Calculated properties

tetragonal Fe3Al5 (space group No. 123), (1 1 0) slab, film thickness 4.1 Å / r²SCAN+SOC / magnetic moment: 0.77 μB/atom
SrCa2Pd2 (space group P4/mbm), Au substituting for Pd, 1 in 12 / r²SCAN+rVV10 / substitution energy: -0.43 eV
MAX-phase Ta2GaC, S on the C site (S_C), substitution level 1/8 / MS-B86bl / density of states within about 0.4 eV of the Fermi level: 0.398 states/eV per atom
tetragonal LaPd7As2 (space group No. 139), (1 0 0) slab, film thickness 8.3 Å / r2SCAN meta-GGA / density of states within about 0.2 eV of the Fermi level: 0.415 states/eV per atom
Na2ZnSnSSe3 (space group Cm) / r2SCAN meta-GGA / volume: 25.2 Å³/atom
monoclinic Ag2CdSiS3Te (space group No. 8), (0 1 0) slab, film thickness 3.9 Å / TM / calculated smallest direct gap: 2.052 eV
RhPt2Zn, (100) slab, ~8 Å slab cut parallel to {110} of the tetragonal parent structure, with Ni occupying the outermost Pt sites / GGA-PBEsol / density of states within about 0.2 eV of the Fermi level: 1.222 states/eV per atom
tetragonal Hf4VC5 (space group No. 139), neutral missing Hf atom (Va_Hf) (site 2 of 2), 50-atom supercell, elemental reference states / GGA-PBEsol / formation energy: 8.73 eV
CoPd2 (space group I4/mmm), (001) surface, 16.6 Å film / SOGGA / calculated band gap: 0.00 eV
trigonal SnGe5 (space group No. 156), Ga on the Sn site (Ga_Sn) (site 1 of 2), substitution level 1/8 / HSE06 hybrid DFT / calculated gap between filled and empty levels: 0.000 eV
orthorhombic SrCaMnSe3 (space group No. 63), I on the Se site (I_Se) (6-fold site), substitution level 1/18 / r²SCAN+rVV10 (remark: not the ground state) / net spin moment of the cell: 29 μB / largest spin moment on one atom: 4.328 μB
monoclinic Li2ZnSiS4 (space group No. 5) / GGA-PBEsol / volume: 19.1 Å³/atom
trigonal Hf2Zr2SnSe10 (space group No. 164), neutral missing Zr atom (v_Zr), 45-atom supercell / r²SCAN-L (remark: doubtful: the moment doesn't fit the electron count, so bands are partly filled on this k-mesh) / calculated gap between filled and empty levels: 0.000 eV
trigonal ordered Mg0.5Cd0.5S0.5Se0.5 (space group No. 156), Sb on the S site (Sb_S) (next to 3 Cd and 1 Mg), substitution level 1/8 / DFT-LDA (remark: doubtful: the moment doesn't fit the electron count, so bands are partly filled on this k-mesh) / net spin moment of the cell: 0.559 μB / largest spin moment on one atom: 0.312 μB
orthorhombic W3FeB3 (space group No. 63), vanadium on the W site (15-fold site), substitution level 1/18 / r2SCAN meta-GGA / lattice constant a: 3.156 Å / lattice constant b: 8.429 Å / lattice constant c: 10.72 Å / mean distance from the doped site to its 15 nearest neighbours: 2.580 Å / change in volume per atom: -0.572 %
cubic TiPdNiSn (space group No. 216), neutral missing Pd atom (v_Pd), 32-atom supercell, elemental reference states / HSE06 hybrid DFT (remark: doubtful: it includes the strain energy of another functional's geometry) / formation energy: 1.36 eV